Calculated properties

A C atom (in C2H5Zn; bonded to 3 H and C) of the adsorbed product of the step O-H* + ZnEt2 → O-ZnEt* + C2H6 on hydroxylated monoclinic HfO2(001), with 7.6 bridging OH per nm² (coverage 0.95 per nm²) was studied in r2SCAN+rVV10 (remark: the product may have lower forms), where its shortest C–H bond length equals 1.09 Å, its longest C–H bond length equals 1.10 Å, its internuclear distance of the carbon-carbon bond equals 1.53 Å and its vertical distance above the highest heavy atom of the adsorbate-free surface equals 2.5 Å. gaseous SnCl2(AsH3) (name: (arsine)dichlorotin) was studied in G0W0@ωB97X-D3(BJ)//ωB97X-D3(BJ) (remark: not checked against measurements), where its electron binding energy of occupied level 8, numbered downward from the highest with degenerate levels taken together equals 14.4 eV, its electron binding energy of occupied level 9, numbered downward from the highest with degenerate levels taken together equals 15.6 eV, its electron binding energy of occupied level 10, numbered downward from the highest with degenerate levels taken together equals 21.9 eV, its electron binding energy of occupied level 11, numbered downward from the highest with degenerate levels taken together equals 23.7 eV and its electron binding energy of occupied level 12, numbered downward from the highest with degenerate levels taken together equals 24.1 eV. Interstitial Pd in GaAl7N8 in Cm (an ordered alloy) was studied in DD-RSH-CAM (remark: a lower state may be missing; less sure for a partly filled d or f shell; a charge may not be stable; this method missed its lab check), where its (4+/3+) charge transition level above the VBM equals 0.17 eV and its (4+/3+) charge transition level below the CBM equals 5.82 eV. aqueous-phase silicon–nitrogen bond scission by two HF in silicon nitride modeled as the Si(NH2)2(OH)-N(SiH3)2 cluster (3 further explicit waters, etchant at 1 mol/L, its parts already together, associative path) was studied in LC-ωPBE-D3(BJ)/SMD//B3LYP-D4 (remark: this method missed its lab check; probably overstates the barrier, as another protonated group would leave first; ωB97M-V's Si-N barriers are far below those from measured etch rates), where its effective activation Gibbs energy at 25 °C (maximum rise above the lowest preceding minimum, reactants included) equals 76.8 kJ/mol and its log10 of the reaction rate per bond in 1/s from the Eyring equation at 25 °C with the preassociated etchant complex at 1 M equals -0.7. the reaction CH2C(O)CHC(CH2)O* + O* → CH2C(O)CHC(CH)O* + OH* on the Ir(100) surface was studied in optB88-vdW//rev-vdW-DF2 (remark: not checked against measurements), where its surface reaction energy ΔE, each adsorbate in its own cell equals -0.02 eV. Within DFT (r2SCAN), the 14 O atoms (those within 4 Å of the defect) at an O vacancy holding one H (charge -1; as H on metal; the missing O was bonded to 3 Ga; nearest metals Ga at 1.9 Å, Ga at 2.0 Å, Ga at 2.2 Å, Ga at 3.0 Å and Ga at 3.2 Å) in amorphous form of Ga2O3 (remark: not checked against measurements; a learned potential made the glass; metals trap two of the electrons; without the cell's charged background, about 0.2 eV higher per unit of positive charge) is found to have a mean initial-state ΔEB(O 1s) relative to the same atoms with no defect of 0.10 eV. A Ce dopant on a B site (CeB) in Al7BN8 in Cm (an ordered alloy) was studied in DFT (r2SCAN), where its number of unpaired electrons in the +1 charge state equals 0.0, its number of unpaired electrons in the 0 charge state equals 1, its number of unpaired electrons in the -2 charge state equals 1, its on-site magnetic moment of Ce in the 0 charge state, integrated over the PAW sphere equals 0.94 μB and its on-site magnetic moment of Ce in the -2 charge state, integrated over the PAW sphere equals 0.87 μB. The Ca–Si complex (CaAl–SiAl) in alpha-alumina in R-3c (charge +2, spin 1, about C1 symmetry, nucleus: Si with 6 O at 1.80 to 1.84 Å, part of the defect, 5.28 Å from the atom with the most spin) was studied in r2SCAN on HSE06 geometries (remark: the isotropic part lacks core polarization), where its ²⁹Si a_iso equals 0.50 MHz and its axial component b of the ²⁹Si hyperfine tensor (A∥ = a + 2b) equals -0.08 MHz. transport of a substitutional Ta atom with an accompanying vacancy on the Al sublattice along the Σ3 (111)[1-10] symmetric tilt grain boundary of CsCl-prototype IrAl was studied in DFT (PBEsol) (remark: not checked against measurements), where its migration energy barrier in the [1-10] direction equals 2.35 eV, its migration energy barrier in the [11-2] direction equals 2.35 eV, its migration barrier along the easiest direction, referenced to bulk equals -1.87 eV and its migration barrier in the easiest direction minus the bulk's, plus the segregation energy equals -2.21 eV. TiN (titanium nitride) in Fm-3m (in shear on (111) along [11-2], other stresses relaxed) was studied in DFT (r2SCAN) (remark: past the first instability in r2SCAN), where its ε⊥ (normal to the slip plane) at shear strain γ = 38.5% equals 11.5 %, its ε⊥ (normal to the slip plane) at shear strain γ = 42% equals 13.2 %, its ε⊥ (normal to the slip plane) at shear strain γ = 45.5% equals 15.0 %, its ε⊥ (normal to the slip plane) at shear strain γ = 49% equals 16.9 % and its ε⊥ (normal to the slip plane) at shear strain γ = 52.5% equals 19.1 %. A Zn atom (bonded to 4 O; 2.89 Å from the defect) at an O vacancy (charge 0; the missing O was bonded to 3 In and 1 Zn; nearest metals In at 2.0 Å, In at 2.1 Å, Zn at 2.5 Å, In at 2.7 Å and Zn at 2.9 Å) in amorphous InGaZnO_x (In/Ga/Zn molar ratio 3/1/1) was studied in DFT (r2SCAN) (remark: such values missed their lab check; a learned potential made the glass; it may ionize in a larger cell; the sign means little, as η is near 1), where its ⁶⁷Zn quadrupolar coupling constant C_Q equals 20.6 MHz and its quadrupole asymmetry parameter η equals 0.93. Within hybrid DFT (HSE06), Os on Ti's site in rutile TiO2 in P42/mnm (charge 0, spin 1, about D2h symmetry, nucleus: O with 1 Os at 1.95 Å and 2 Ti at 2.00 Å, 1.95 Å from the atom with the most spin, mean of 2 alike) is found to have a ¹⁷O A_iso of -0.04 MHz, an anisotropic part b of the ¹⁷O hyperfine interaction (A∥ = a_iso + 2b) of 4.26 MHz, an electric quadrupole interaction constant eQV_zz/h of O-17 of -3.44 MHz, a η of 0.62, a Voronoi spin population of the atom of 0.113 electrons and a PAW-sphere p spin population of the atom of 0.063 electrons. Within DFT (r2SCAN), diffusion of the pair of substitutional S and a vacancy on Si sites along the (110) twin boundary in MnP-type NiSi (remark: not checked against measurements) is found to have a migration energy barrier in the [001] direction of 1.91 eV, a migration energy barrier in the [1-10] direction of 1.91 eV, a migration barrier along the easiest direction, referenced to bulk of 0.44 eV and a migration barrier in the easiest direction minus the bulk's, plus the segregation energy of -0.47 eV. Within r2SCAN ΔSCF, an O atom (neighbours Ga at 1.86 Å (which has 4 O), Ga at 1.87 Å (5 O), Ga at 2.09 Å (5 O)) in a-In-Ga-O (cation ratio In:Ga = 1:5) (defect-free, quenched sample 3) (remark: not checked against measurements; a learned potential made the glass) is found to have an O 1s core-level shift (CLS) from the mean O binding energy in the pristine film of -0.10 eV. Within optB88-vdW//rev-vdW-DF2, the elementary step AlH(CH3)2* → Al(CH3)2* + H* on Al3Sc(111) (Al/Sc termination, CH3 precoverage 8.6 nm⁻²) (1.16 nm² cell) (remark: this method puts whole depositions too far uphill) is found to have a surface reaction energy ΔE, each adsorbate in its own cell of 0.05 eV. the gas-phase reaction Ga(OH)F2 + H2O → Ga(OH)2F + HF was studied in collision-limit rate theory on PBE0-D3(BJ)//ωB97X-D3(BJ) (remark: the same calculation in ωB97M-V missed its lab check on rates; no saddle was found, and the real rate may be far lower), where its log10 of an upper bound on the high-pressure-limit rate coefficient in cm³ molecule⁻¹ s⁻¹ at 100 °C equals -12.7, its log10 of an upper bound on the high-pressure-limit rate coefficient in cm³ molecule⁻¹ s⁻¹ at 200 °C equals -12.0, its log10 of an upper bound on the high-pressure-limit rate coefficient in cm³ molecule⁻¹ s⁻¹ at 300 °C equals -11.6 and its log10 of an upper bound on the high-pressure-limit rate coefficient in cm³ molecule⁻¹ s⁻¹ at 400 °C equals -11.3.